Y₃AlO₆ in Cmc2₁ was studied in r2SCAN0, where its calculated direct band gap equals 7.39 eV, its calculated density equals 5.03 g/cm3 and its decomposition energy (negative if stable) equals 18 meV atom⁻¹.
Within PBEsol, Pr₂PdGa₇(100) surface in P4̄m2 is found to have a surface formation energy of 1.05 J/m^2.
Within Boltzmann equation in the hybrid HSE06, Mg₄Nb₂O₉ in P3̄c1 is found to have a fractional contribution of the wave-like channel to κph at T = 300 K (BTE, HSE06 force constants) of 9.35 %, a ratio of κL along the most conductive direction to that along the least conductive at 300 K (Boltzmann transport, HSE06) of 1.07, a lattice contribution to the thermal conductivity at 300 K, minimized over direction (Boltzmann equation, HSE06 hybrid functional) of 6.95 W/m-K, an average phonon linewidth as a percentage of frequency at 300 K from a BTE calculation at the HSE06 level of 1.85 %, a direction-averaged lattice thermal conductivity κ_lat at 300 K from the HSE06 phonon BTE of 7.13 W/m-K and a κl,avg (HSE06, T = 300 K, grain size 20 nm) of 3.01 W/m-K.
Within HSE06+D3, AlSiSe3 in R-3 (temperature: 300, grain: 20) is found to have a HSE06 κph(300 K) along the crystallographic c axis from the Peierls–Boltzmann equation of 2.44 W/m-K.
Within r2SCAN+U, YAgCr₂O₈ in I4̄m2 (temperature: 300) is found to have a maximum directional κL at 300 K from the r2SCAN+U phonon Boltzmann transport equation of 2.27 W/m-K, a directionally averaged isotopically pure lattice thermal conductivity κ_lat at 300 K from the Boltzmann transport equation with r²SCAN+U of 2.15 W/m-K, a four-phonon contribution to the total scattering rate of heat-carrying phonons at 300 K (BTE, r2SCAN+U) of 22.3 %, a MFP above which phonons contribute half of κL at 300 K from the Boltzmann transport equation with r²SCAN+U of 8.8 nm, a κL along a at 300 K (BTE, r2SCAN+U) of 2.08 W/m-K and a r2SCAN+U phonon thermal conductivity in the b direction at 300 K from the Boltzmann transport equation of 2.08 W/m-K.
Within r2SCAN+rVV10, AlZr₆N₄ in Cmcm is found to have a calculated density of 6.65 g/cm3, a decomposition energy (negative if stable) of 52 meV atom⁻¹, a crystal binding energy relative to isolated atoms of 6.92 eV per atom and a total DOS at the Fermi energy of 0.37 per eV per atom.
Ba2Cu2O3 in C2/m was studied in AMSET (on r2SCAN's bands), where its μn (photodiode) equals 8.1 cm²/Vs and its hole mobility in the photodiode equals 0.6 cm²/Vs.
Within r2SCAN, chalcopyrite copper indium diselenide in I4̄2d (temperature: 300) (remark: without scattering by electrons) is found to have a r2SCAN-BTE phonon thermal conductivity at 300 K, maximised over all directions of 7.89 W/m-K, an isotropic average of the lattice thermal conductivity tensor at 300 K without isotopic disorder (phonon Boltzmann equation, r2SCAN meta-GGA) of 7.69 W/m-K, a lattice thermal conductivity along the a axis at 300 K from the Boltzmann transport equation with r2SCAN of 7.53 W/m-K, a b-axis κl at T = 300 K obtained by solving the BTE with the r²SCAN functional of 7.53 W/m-K and a lattice thermal conductivity along the c axis at 300 K (BTE, r2SCAN) of 7.89 W/m-K. When it is measured, the thermal conductivity is 3.7 W/(m K) (chalcopyrite, 300 K) and the thermal conductivity is 0.086 W/(cm K), or 8.6 W/(m K) (chalcopyrite).
Within G₀W₀@r2SCAN, CaNiIn2 in Cmcm is found to have a hot-electron lifetime at 2 eV (G0W0) of 8.8 fs, a G0W0 electron inelastic scattering length at 2 eV of 3.8 nm, a G0W0 electron inelastic scattering length at 5 eV of 0.6 nm, a τh at 2 eV (G₀W₀) of 3.7 fs and an inelastic scattering length of holes at 2 eV in the G0W0 approximation of 0.6 nm.
Within HSE06 with spin-orbit coupling where it matters, over all directions, Nb₂SbO₆F in Imma is found to have a CBM effective mass of 0.66 m_0.
The (213) surface of SrTe2 in I4/mcm was studied in r2SCAN, where its surface formation energy equals 0.46 J/m^2.
Within r2SCAN, the (110) surface of Pt5Ge in C2/m is found to have a work function of 5.18 eV.
Within r2SCAN with the gap of G₀W₀@r2SCAN, with independent particles, CaBe₂N₂ in I4/mcm (gap: G0W0, wavelength: 1310, height: 262) is found to have a highest principal refractive index n_max (1310 nm) of 2.10.
Within AMSET without the carriers' screening of phonons (r2SCAN's bands fitted to HSE06's, with spin-orbit coupling), Cu₂Al₂TeSe₃ in C2 is found to have a fraction of electron scattering due to polar phonons in the pure crystal at 900 K of 95 %, a best-to-worst-axis S²σ ratio at 900 K from AMSET, at the electron concentration that maximizes the best-axis S²σ of 1.1, a maximum n-type power factor along the best axis at 900 K (AMSET) of 8.7 μW/(cm K²), a σ (AMSET, ne = 10¹⁹ cm⁻³, T = 900 K) of 133 S/cm and a μe (n = 10¹⁹ cm⁻³, 900 K, AMSET) of 83 cm²/Vs.
Within r2SCAN, rhombohedral BFO in R3c is found to have a calculated direct band gap of 1.95 eV and a calculated electronic band gap Eg with SOC included of 1.87 eV.
YCu₉Ga₂ in I4₁/amd was studied in r2SCAN, where its lowest principal value of ρe-ph at 300 K from the r2SCAN functional equals 29.03 μΩ·cm.